Calculated properties

formula  space group  case  theory  remark  result
Ca2Sn2AsP  P4mm  (110) surface, 11.8 Å film  DFT-HSE06  -  work function 3.94 eV
ZrV<sub>3</sub>Mo<sub>2</sub>N<sub>6</sub>  P3m1  point defect C<sub>i</sub><sup>0</sup>, 48-atom supercell, referenced to the pure elements  DFT-HSE06  doubtful: it includes the strain energy of another functional's geometry  formation energy 3.92 eV
SrPd2GeP  I4mm  neutral P-on-Pd antisite, 25-atom cell, from the pure elements  DFT-HSE06  doubtful: it includes the strain energy of another functional's geometry  formation energy 1.93 eV
ordered Hf<sub>0.5</sub>Ti<sub>0.5</sub>O<sub>2</sub>  P2<sub>1</sub>  point defect V<sub>O</sub><sup>0</sup> (site 4 of 4), 24-atom supercell, referenced to the pure elements  DFT-PBEsol  -  formation energy 5.30 eV
Mn<sub>2</sub>Fe<sub>3</sub>Pt<sub>2</sub>Ni<sub>3</sub>  P4mm  -  DFT-PBEsol  not the ground state  density of states within about 0.2 eV of the Fermi level 1.025 states/eV per atom; spin polarisation near the Fermi level -2.79 %; shear modulus (Hill average) 107.6 GPa; Young's modulus (Hill average) 268.5 GPa; elastic constant C11 348.2 GPa; elastic constant C12 16.14 GPa
LuAg<sub>4</sub>(100) surface  I4/m  9.9-Å-thick slab  vdW-DF  -  density of states within about 0.2 eV of the Fermi level 0.483 states/eV per atom
Ag<sub>3</sub>Cu<sub>2</sub>  R-3m  point defect Mg<sub>Ag</sub> (next to 12 Ag), sublattice concentration 1/21  MACE-MPA-0 (machine-learned potential)  -  substitution energy -0.61 eV
ordered AlAs<sub>0.4</sub>Sb<sub>0.6</sub>  R3m  -  SOGGA  -  theoretical band gap 0.55 eV
Ca2AuO2Br  R-3m  (11-20) surface, 9.4 Å film  DFT (LDA)  -  ionization energy 4.58 eV
Ba<sub>2</sub>CaPt<sub>7</sub>B<sub>2</sub>  C2/m  point defect Pt<sub>Ba</sub><sup>0</sup>, 36 atoms per supercell  DFT-HSE06  -  density of states within about 0.4 eV of the Fermi level 0.234 states/eV per atom
Ba<sub>2</sub>Ga<sub>3</sub>Sn  Pmm2  point defect V<sub>Ba</sub><sup>0</sup> (next to 10 Ga and 2 Sn), 24 atoms per supercell  DFT-HSE06  -  density of states within about 0.4 eV of the Fermi level 0.325 states/eV per atom
V<sub>2</sub>MoSi(110) surface  Ama2  5.8-Å-thick slab  DFT-r2SCAN  -  work function 4.07 eV